Computed values

Formula & System & Method & Remark & Log10 of the equilibrium fractional coverage by the intact molecule, ignoring reactions (400 °C) \\
\hline
a-Si3N4 with an areal density of 4.3 per nm² for NH2 and 4.3 per nm² for NH & MoO2Cl2 adsorbed on a full inhibitor layer of benzoic acid (bound by PhCOOH + NH2* → C7H5O2* + NH3; 4.3 per nm²), less one molecule per cell,, 1.16 nm² cell, gas at 10 Pa & transition-state theory on r²SCAN+rVV10 & not checked against measurements; one patch of a glass that a learned potential made; the slab has a lower form; with estimated vibrations & -8.7 \\